DFT results

Crystal & Case & Method & Remark & Result \\
\hline
non-crystalline SiO2 carrying 4.1 Si-CH3 moieties per nm² & etch step (*O)3Si(CH3) + HF(g) + H2O(g) → (*O)2SiF(CH3) + *OH + H2O(g) (HF breaking the Si-O back bond, with H2O as the proton's relay), four-coordinate Si site, Si-O = 1.62/1.64/1.67 Å and Si-C = 1.85 Å in the initial state, 1.62 Å bond dissociates, 1.45 nm² periodic cell & transition-state theory on HSE06-D3(BJ)//r2SCAN+rVV10 with a CCSD(T) cluster correction & r2SCAN+rVV10 missed its lab check on barriers; may include the release of crowding strain; one patch of a glass that a learned potential made; one site of one small amorphous model & log10 of the rate constant in s⁻¹ for reaction from the adsorbed state at 25 °C -7.1; log10 of the rate constant in s⁻¹ for reaction from the adsorbed state at 250 °C 0.5; log10 of the rate constant in s⁻¹ for reaction from the adsorbed state at 600 °C 4.5 \\
otherwise H-covered Si(001)-2×1, with one Ge atom in the nearest like top site that isn't bonded to the site & reaction SiH2Cl2(g) → SiH2Cl* + Cl* (dissociative adsorption) at the two atoms of one dimer (bare Si and bare Si), 2.36 nm² cell & transition-state theory on r2SCAN+rVV10 & this method missed its lab check on barriers & log10 of the rate constant in s⁻¹ from the adsorbed state at 800 °C 11.7; log10 of the rate constant in s⁻¹ from the adsorbed state at 1000 °C 11.7 \\
Si(111) terminated with one Cl per outermost Si atom & etch step (*Si)3SiCl + H2O(g) + H2O(g) → (*Si)3Si(OH) + HCl(g) + H2O(g) (H2O replacing Cl, with a second H2O as the proton's relay), surface area of 1.15 nm² per cell & transition-state theory on r2SCAN+rVV10 & this method missed its lab check on barriers & log10 of the rate constant (s⁻¹) from the adsorbed state at 25 °C -5.0; log10 of the rate constant (s⁻¹) from the adsorbed state at 250 °C 1.4; log10 of the rate constant (s⁻¹) from the adsorbed state at 600 °C 4.7 \\